[DFT-PBE] TiNb₃Co₄ (P4/mmm, No. 123), +2% biaxial strain in the (001) plane: lattice parameter along the a axis = 6.241 angstrom, unit-cell edge length c = 2.964 angstrom, calculated density = 8.087 g cm⁻³, mean NN distance = 2.622 angstrom, minimum distance from Nb to its nearest neighbors = 2.660 angstrom, longest Nb bond length in the first coordination shell = 3.121 angstrom
[GW (G₀W₀@PBE)] LaBiS₃ (P3m1, No. 156): calculated band gap = 2.17 eV
[SevenNet-l3i5+D3(BJ) (machine-learned potential)] ZrPtP₂F₂ (Pm, No. 6) (remark: doubtful: it relaxed to a cell whose proportions differ from the given one's by over 8%): enthalpy of formation = -1.52 eV atom⁻¹
[EAM (force field)] NiAuCuAl (F4̄3m, No. 216): stiffness matrix element C11 = 79.90 GPa, stiffness matrix element C12 = 95.36 GPa, stiffness matrix element C44 = 52.92 GPa
[DFT-PBE] 4H-gold: near-Fermi-level density of states (DOS, window half-width ≈ 0.2 eV) = 0.292 states/eV per atom
[DFT (LDA)] SnPtS₄ (P3m1, No. 156), +1.6% biaxial strain in the (0001) plane: electron effective mass m* = 0.53 m0
[PET-OMat-S+D3(BJ) (machine-learned potential)] AsSI (arsenic sulfoiodide) (Pnma, No. 62), -2% biaxial strain in the (001) plane: strain energy Es = 4.073 meV atom⁻¹, mean in-plane stress (negative in compression) = -1.180 GPa
[PBE+rVV10L] TiNb₃Co₈ (P4̄m2, No. 115), -1.5% biaxial strain in the (001) plane (remark: doubtful: it includes the strain energy of another functional's geometry): strain energy Es = 4.694 meV atom⁻¹
[LAK] WGeSi (I4mm, No. 107), +1.5% biaxial strain in the (100) plane: near-Fermi-level density of states (DOS, window half-width ≈ 0.2 eV) = 0.112 states/eV per atom
[DFT (LDA)] MoPI (P6̄m2, No. 187): near-Fermi-level density of states (DOS, window half-width ≈ 0.2 eV) = 0.904 states/eV per atom, spin polarization around the Fermi energy = 56.19 %, maximum spin magnetic moment on a single atom = 1.534 μB
[HSEsol] GaTaAs₂I₂ (Pm, No. 6), at 1 GPa: calculated min. direct gap = 0.871 eV
[DFT-PBEsol] MgAlPO₅ (P2₁/c, No. 14): frequency of the lowest Γ-point optical mode (negative values denote imaginary frequencies) = 81.47 cm-1
[MACE-MPA-0 (machine-learned potential)] Al₂TaNbO₈ (Pnc2, No. 30), +0.75% biaxial strain in the (100) plane: strain energy Es = 1.268 meV atom⁻¹, mean in-plane stress (negative in compression) = 2.588 GPa
[r²SCAN+D3(BJ)] NbReS2Te2 (Pmn21), +2.4% biaxial strain in the (001) plane: lattice parameter along the a axis = 3.438 angstrom, lattice constant b = 6.210 angstrom, unit-cell edge length c = 12.78 angstrom, calculated density = 7.282 g cm⁻³, mean NN distance = 2.534 angstrom, minimum distance from Nb to its nearest neighbors = 2.419 angstrom
[GFN1-xTB (tight binding)] SnSi₆C₅Ge₂ (R3m, No. 160): near-Fermi-level density of states (DOS, window half-width ≈ 0.4 eV) = 0.120 states/eV per atom
[PET-OMat-S+D3(BJ) (machine-learned potential)] CaI₂ (calcium iodide) (Pnnm, No. 58): atomic volume = 39.8 Å^3/atom
[DFT-PBE] Sb₄PO₄Cl (C2/m, No. 12): average distance from the Sb site to the atoms in its nearest-neighbour shell = 2.252 angstrom
[WC] LiFeH₄ (Cmmm, No. 65): near-Fermi-level density of states (DOS, window half-width ≈ 0.2 eV) = 0.429 states/eV per atom, spin polarization around the Fermi energy = -85.28 %, maximum spin magnetic moment on a single atom = 1.707 μB
[DFT-PBE] ordered Mg₂Si₀.₅Ge₀.₅ (R3̄m, No. 166), +1.6% biaxial strain in the (0001) plane, other dimensions held (remark: without LO-TO splitting): top zone-centre optical mode = 273 cm-1
[DFT-PBE] LaNi₂As₂ (P4/nmm, No. 129), -3.6% biaxial strain in the (001) plane: (001) out-of-plane strain = 4.096 %
[revPBE] Zr₃Tl (Pm3̄n, No. 223): near-Fermi-level density of states (DOS, window half-width ≈ 0.2 eV) = 0.961 states/eV per atom
[DFT-PBE] TaW₂ (Fmmm, No. 69), +1.5% uniaxial strain along [010]: calculated band gap = 0.00 eV
[LAK] La₂FeAlO₆ (P4/mmm, No. 123) (remark: doubtful: it includes the strain energy of another functional's geometry): enthalpy of formation = -3.12 eV atom⁻¹
[DFT-PBE] Ni₃GaBi (P6̄m2, No. 187): enthalpy of formation = 0.05 eV atom⁻¹